Simulation summary

K2HfSe3 (Cmcm) by PBE → D_calc 4.11 g cm⁻³, cohesion energy 4.01 eV/atom
BeCO3 (P-6) by PBE → D_calc 1.12 g cm⁻³, cohesion energy 5.99 eV/atom
CsRb2BiF6 (R3) by r2SCAN → clamped-ion permittivity ε_∞ computed with the r2SCAN functional 2.20
SmPd6In (I4/mmm) by the free ion's multiplets → theoretical free-ion effective moment per f ion at 300 K 1.6 μB
Mg3Co5B2 (Pbam), no spin by r2SCAN → V/N 11.0 Å³/atom
KOs2O6 (P63/mmc) by PBE → computed E_gap 0.00 eV; vs observed: KOs2O6 (phase not stated): band gap = 0 eV (a metal, no gap)
LuFe3B2 (P6/mmm), ISPIN = 1 by r2SCAN → D_calc 9.57 g cm⁻³, cohesion energy 5.24 eV/atom, density of states at the Fermi energy 1.09 per eV per atom
Li3FeN2 (Pm) by r2SCAN → D_calc 3.19 g cm⁻³, cohesion energy 3.66 eV/atom
Ba2La2ZnW2O12 (R-3) by r2SCAN → net magnetic moment μ 0.00 Bohr magnetons per atom
fluoroperovskite CsCaF3 by r2SCAN+rVV10 → computed smallest valence-to-conduction band separation at the same k-point 8.08 eV
Rb2ThCl6 (P-3m1) by r2SCAN0 → computed E_gap 7.41 eV
CrHf2CN2 (P-3m1) by r2SCAN → net magnetic moment μ 0.00 Bohr magnetons per atom
NbMnH7 (C2/c) by r2SCAN → ΔH_f 0.01 eV/atom
Cs3YF6 (R-3c) by HSE06 → computed E_gap 8.15 eV
Al5CrO6(OH)6 (P2_1/m) by r2SCAN+U (remark: the magnetic order is undecided) → net magnetic moment μ 0.00 Bohr magnetons per atom
Pb2CoVO5 (Pnma) by r2SCAN+U → ΔH_f -1.65 eV/atom
Fe3VO6 (C2/c) by r2SCAN+U → magnetization 0.21 T
RbLaF4 (I4_1/amd) by r2SCAN → formation energy with respect to competing phases 39 meV/atom
Rb2V5O10 (P1) by r2SCAN+U (remark: the magnetic order is undecided) → net magnetic moment μ 0.41 Bohr magnetons per atom
NaReO3 (Fd-3m) by r2SCAN → ΔH_f -1.73 eV/atom
TaMoOsP2 (P6_3mc) by PBE → ΔH_f -0.50 eV/atom
SnVO(PO4) (P-1) by r2SCAN → D_calc 4.62 g cm⁻³, formation energy with respect to competing phases 5 meV/atom, cohesion energy 5.46 eV/atom
Li2CaTe2 (P-3m1) by r2SCAN → net magnetic moment μ 0.00 Bohr magnetons per atom
Ba2TiO4 (Ama2) by HSE06 → computed smallest valence-to-conduction band separation at the same k-point 5.18 eV
RbIrCl6 (R-3m) by r2SCAN+rVV10 → D_calc 3.92 g cm⁻³, formation energy with respect to competing phases 35 meV/atom, cohesion energy 3.09 eV/atom
NH4Cl5 (Imm2) by r2SCAN+D4 → net magnetic moment μ 0.00 Bohr magnetons per atom
Li2SiTeO6 (R3) by r2SCAN → V/N 8.8 Å³/atom
GdPt3 (P6_3/mmc) by r2SCAN → ΔH_f -0.94 eV/atom
Ti2NbMo2Sb4 (Cm), ISPIN = 1 by r2SCAN → ΔH_f -0.33 eV/atom
Cs2MnCl5 (P4/mmm) by r2SCAN+U+rVV10 → net magnetic moment μ 0.00 Bohr magnetons per atom
Y4Bi2F (I4/mmm) by r2SCAN (remark: the magnetic order is undecided) → maximum on-site magnetic moment 0.07 μB, magnetization 0.04 T, absolute spin polarisation at the Fermi level 0.0 %, energy by which FM order is favored over the best competing order 0.5 meV per magnetic atom
LuOsIrB2 (C2/c) by r2SCAN → D_calc 13.46 g cm⁻³, formation energy with respect to competing phases 17 meV/atom, cohesion energy 7.05 eV/atom, density of states at the Fermi energy 0.21 per eV per atom